Simulation summary

Calculations on Ir₅Ta (Cmmm, No. 65) with MACE-MPA-0 (machine-learned potential) yield an E_form of -0.40 eV/atom.
Calculations on In₂Ir₃Zr₂ (R-3m, No. 166) with AM05 (remark: doubtful: it includes the strain energy of another functional's geometry) yield an E_form of -0.60 eV/atom.
With vdW-DF-C09, we obtain for SnInZn₂Ba (P4/nmm, No. 129) (remark: doubtful: it includes the strain energy of another functional's geometry) an E_form of -0.41 eV/atom.
Calculations on BiSbOS2 (Cm) with SevenNet-0 (machine-learned potential) yield an E_form of -0.63 eV/atom.
With BLYP, we obtain for Ti3Al (Pmmn) (remark: doubtful: it includes the strain energy of another functional's geometry) an E_form of -0.25 eV/atom. Experimentally, Ti3Al (P63/mmc) has a formation enthalpy of -100.4 kJ/mol (300 K).
With PET-OMat-S+D3(BJ) (machine-learned potential), we obtain for an isolated sheet of ordered In₀.₅Ga₀.₅S₀.₂₅Se₀.₇₅ (Pm, No. 6) (1 layer) an E_form of -0.48 eV/atom.
Calculations on Ni₂Pt₃Co₂ (R3m, No. 160) with PBEsol yield an E_form of 0.03 eV/atom.
With PBEsol, we obtain for AgAlSe2 (R-3m) an E_form of -0.50 eV/atom.